Simulation summary

Q: What does GFN1-xTB (tight binding) give for a neutral vacant niobium site in a sheet of NbS₂ (36 atoms/cell)?
A: The density of states within about 0.4 eV of the Fermi energy is 0.895 states/eV per atom.

Task: estimate the GGA-PBE result for a (101)-oriented surface of PdLi₂H₄ [I4/mmm] (7.4 Å slab).
Answer: surface energy 0.19 J m-2

Q: What does GGA-PBEsol give for a (100)-oriented surface of AlGaInSb₃ [Imm2] (6.7 Å slab) (remark: doubtful)?
A: The work function is 4.65 eV.

Task: estimate the MACE-MPA-0 (machine-learned potential) result for Sc₂O₃ [R3̄].
Answer: enthalpy of formation -3.61 eV/atom
In experiments on Sc2O3 (cubic, Ia-3), the formation enthalpy is -1908.3 kJ/mol (298 K).

Task: estimate the MACE-MPA-0 (machine-learned potential) result for a neutral vacant tellurium site in a sheet of WTe₂ (Te-rich case, periodic cell with 36 atoms).
Answer: formation enthalpy 1.54 eV

Task: estimate the r²SCAN result for a (101̄0)-oriented surface of wurtzite SiC (d_slab = 5.4 Å, hydrogen termination).
Answer: electron affinity (EA) 1.39 eV

Task: estimate the rev-vdW-DF2 result for a (101̄0)-oriented surface of WN [P6₃mc] (10.1 Å slab) (remark: doubtful: it includes the strain energy of another functional's geometry).
Answer: surface energy 1.57 J m-2

Q: What does LDA give for a (100)-oriented surface of Li₃SbO₄ [I4/mmm] (8.3 Å slab)?
A: The electron affinity (EA) is 4.37 eV.

Q: What does GGA-PBE give for a neutral silicon-on-germanium antisite defect (next to 3 C and 1 Si) in Ge₂SiC [P3m1] (36 atoms/cell)?
A: The mean outward displacement of first-shell atoms from the defect site is -0.097 Å and the largest host-atom relaxation distance is 0.106 Å.

Q: What does GGA-PBE give for ScY2AlO6 [P-6m2]?
A: The atomic volume is 12.9 Å³/atom.

Q: What does PET-OMat-S (machine-learned potential) give for a (100)-oriented surface of Si₂CN₄ [Aea2] (11.1 Å slab)?
A: The surface energy is 1.21 J m-2.

Q: What does GGA-PBEsol give for a neutral vacant cesium site in NiCsCl₃ [P6₃/mmc] (30 atoms/cell)?
A: The total spin magnetic moment of the cell is 11 μB and the maximum spin magnetic moment on a single atom is 1.278 μB.

Task: estimate the PET-MAD-S 1.6 (machine-learned potential) result for a sheet of Ta3Te5S.
Answer: enthalpy of formation -0.53 eV/atom

Task: estimate the GGA-PBEsol result for a neutral Ga vacancy (next to 3 As and 1 P) in In3Ga2P3As2 [Cm] (30-atom cell, from the pure elements) (remark: doubtful).
Answer: formation enthalpy 3.48 eV

Task: estimate the GGA-PBEsol result for a (010)-oriented surface of TiHfO₄ [P2₁2₁2] (5.1 Å slab).
Answer: IP 6.75 eV

Task: estimate the r²SCAN result for Ga₃AlP₃As [Cm].
Answer: atomic volume 20.9 Å³/atom